DFT results

rev-vdW-DF2 predicts that CaAt2 (P-3m1, trigonal) has a bulk modulus K of 13 GPa.
MACE-MPA-0 (machine-learned potential) predicts that Mo3V3Ge2 (Pmm2, orthorhombic) has a bulk modulus K of 202 GPa.
EAM (force field) gives Cu4Ag5 (I4/mmm, tetragonal) a bulk modulus K of 114 GPa.
r²SCAN gives ScK2H5 (P4/mmm, tetragonal) a bulk modulus K of 16 GPa.